Calculated properties

Li3Rh2 [P63/mmc]
functional: DFT-r2SCAN
remark: the magnetic order is undecided
net magnetic moment: 0.00 μB per atom

half-Heusler NiZrGe(1 1 0) surface [F-43m, no. 216], NM calculation
functional: DFT-r2SCAN
surface energy: 2.27 J/m²

KYTe2 [R-3m], carriers: electrons
functional: a model fitted to full electron-phonon transport (PBEsol, on bands fitted to HSE06's)
best power factor with electrons, as a mean over directions, by a model fitted to full matrix elements: 14 μW/(cm K²)

Ni2K3SbO6 [P6_3/mcm, no. 193]
functional: r²SCAN+U
formation energy: -1.62 eV per atom

V3CuO8 [P-1, no. 2]
functional: DFT-r2SCAN
bulk modulus: 58 GPa

BeTi3B5 [P-62m, no. 189]
functional: phonons alone in PBEsol, at 300 K
mean free path of electrons at 300 K: 20.3 nm

MgSb2Te4 [R-3m, no. 166], temperature: 300, bands: hse06, carriers: electrons, doping: 19
functional: AMSET without the carriers' screening of phonons (r²SCAN's bands fitted to HSE06's, with spin-orbit coupling)
mobility of electrons at 300 K by AMSET: 137 cm²/(V s)
mobility of electrons at 300 K by AMSET along the second-best axis: 200 cm²/(V s)
share of polar phonons in the pure crystal's scattering of electrons at 300 K: 96 %
rate at which polar phonons scatter electrons in the pure crystal at 300 K: 46.3 per ps
mobility with 10¹⁹ electrons per cm³ at 300 K by AMSET: 105 cm²/(V s)
conductivity with 10¹⁹ electrons per cm³ at 300 K by AMSET: 169 S/cm

Li2MgCrRe2B6P12 [Cm]
functional: DFT-r2SCAN
volume: 13.5 Å³ per atom